| crystal | space group | functional | offset of the lowest direct gap above the band gap computed with DD-r²SCANH [eV] |
|---|---|---|---|
| rosiaite (lead metaantimonate) | - | DD-r2SCANH with spin-orbit coupling | 0.39 |
| K2CuVSe4 | Fddd | DD-r2SCANH with spin-orbit coupling | 0.18 |
| La(OH)2Cl | P21/m | DD-r2SCANH with spin-orbit coupling | 0.00 |
| As2O3 | Cc | DD-r2SCANH with spin-orbit coupling | 0.41 |
| Cs2Al2Si3O10 | Fdd2 | DD-r2SCANH with spin-orbit coupling | 0.00 |
| TlMgP3O9 | P-6c2 | DD-r2SCANH with spin-orbit coupling | 0.18 |
| α-alumina | - | DD-r2SCANH | 0.00 |
| Cs3Li2F5 | I4/mmm | DD-r2SCANH with spin-orbit coupling | 0.08 |
| scandium oxyhydroxide (ScO(OH)) | Pmn2_1 | DD-r2SCANH | 0.11 |
| orthorhombic lanthanum scandate | Pnma | DD-r2SCANH with spin-orbit coupling | 0.00 |
| ilmenite-type lithium tantalate | - | DD-r2SCANH with spin-orbit coupling | 0.03 |
| CsBi2F7 | Cmmm | DD-r2SCANH with spin-orbit coupling | 0.08 |